Calculated properties

Task: estimate the r2SCAN ΔSCF on r2SCAN+rVV10 geometries result for a surface Mo atom (bonded to 10 Mo, and to Cl of the adsorbate; 1.2 Å below the adsorbate-free surface's top heavy atom) beside reacted BCl3 (split into BCl2 (on Mo and O) and Cl (on Mo)) on Mo(110)-(2×1) with 0.5 ML of O in threefold hollow sites (θ = 0.89 nm⁻²) (remark: its lab check passed, but had no case like this; other products may be lower).
Answer: Mo 3d5/2 XPS peak position on a Fermi-referenced binding-energy scale calibrated with one measured line 227.64 eV, Mo 3d5/2 core-level shift with respect to the substrate line -0.25 eV, Mo 3d5/2 XPS shift due to initial-state effects, measured from the substrate's own peak -0.13 eV and final-state (screening) contribution to the Mo 3d5/2 binding energy shift from the substrate line -0.12 eV